We ran r²SCAN on a tetragonal MoZr2Si2(111) slab (P4/mbm, no. 127) and found that its surface energy is 2.29 J/m2.

When a face-centered cubic Cd(100) slab is calculated with r²SCAN, the surface energy is 0.67 J/m2. Experiment gives Cd (phase not stated) a mean surface energy of 0.67 J/m² (573 K).

We ran r²SCAN+rVV10 on the (111) surface of SnTe5 (P2/m) and found that its surface energy is 0.36 J/m2.

When an orthorhombic InK3P2(121) slab (Ibam, no. 72) is calculated with r²SCAN, the surface energy is 0.31 J/m2.